Simulation summary

| Crystal | Space group | Functional | Result | lab value |
|---|---|---|---|---|
| ordered Cs₀.₂₅Rb₀.₇₅I | Pm-3m | r2SCAN+rVV10 | E_form -1.7 eV/atom | - |
| cesium rubidium zirconium chloride (Cs₂RbZrCl₆) | R-3m | HSE | calculated E_gap 1.5 eV | - |
| Hf5NbRu6 | Immm | r²SCAN | reflectance at a wavelength of 450 nm 51 %; reflectance at a wavelength of 550 nm 51 %; reflectance at a wavelength of 633 nm 53 %; reflectance at a wavelength of 650 nm 53 % | - |
| barium tungsten oxide (BaWO₄) | P2₁/m | r2SCAN shifted to the HSE06 gap | refractive index n at 589 nm for polarisation normal to (100) 2.03; refractive index n in the crystallographic c direction at λ = 589 nm 2.16; b-axis refractive index at 589 nm 2.20 | BaWO4 (tetragonal, I41/a): refractive index 1.8405 (single crystal, at 589 nm, along c, 298 K), refractive index 1.8426 (single crystal, at 589 nm, in the basal plane, 298 K) |